Calculated properties

crystal; space group; system; theory; remark; VBM depth below vacuum [eV]
ZrGeO4; -; film with its surfaces parallel to the (001) planes, t ≈ 11 Å, outermost O atoms replaced with S; HSE06@PBE; -; 6.72
AlB3N4(11-20); P3m1; 4.1 Å thick layer; DFT-PBE; -; 5.25
B1 RbCl(0 0 1); -; 13.1 Å thick layer; PBE+D3(BJ); -; 6.03
GeBi2Te4; R3m; isolated sheet, 1 monolayer; r2SCAN+rVV10; doubtful; 4.78